Q: What does r2SCAN+rVV10 give for the band of the O-H stretch of weakly hydrogen-bonded OH bonded to Si (one mode per cell) at the reacting site after the step O-SiMe3* + GaMe3 → O-GaMe2* + SiMe4 (earlier: SiMe3(NMe2) binds at O-H and loses NMe2 as HNMe2) on α-cristobalite SiO2(101) slab bearing 4.9 single silanols (≡Si-OH) per square nanometer of surface (1.6 nm² surface cell) (remark: such values missed their lab check in r2SCAN+rVV10; the product may have lower forms; rough for a hydrogen-bonded group)?
A: The 0→1 transition wavenumber (Morse oscillator estimate) is 3442 cm⁻¹.